Simulation summary

HSE06@PBE run on Li4SiGeO6 in Cm finished: calculated energy band gap = 6.1 eV
HSE run on ordered Li2Zr0.5Ti0.5SiO5 in P4mm, +1.2% biaxial strain in the (001) plane finished: calculated energy band gap = 5.1 eV